We ran PBEsol on r²SCAN+rVV10 geometries on a free-standing HfO$_{2}$ slab (parent phase: cubic Fm-3m, orientation: (111), cation layers: 5) (at +1.5% biaxial strain, bare, held to its symmetry) (remark: not checked against measurements) and found that its E$_{rel}$ of the parent bulk at equal strain (ref. unstrained bulk m-phase, P21/c) is 217.3 meV per cation.
We ran PBEsol on r²SCAN+rVV10 geometries on a free-standing (001) slab of polar orthorhombic (Pca21) ZrO$_{2}$ with 6 cation layers (polar axis: c, biaxial strain: -1.5%, adsorbates: none, face labels: by as-cut polarization) (remark: not checked against measurements) and found that its E$_{rel}$ of the parent bulk at equal strain (ref. unstrained bulk m-phase, P21/c) is 66.6 meV per cation.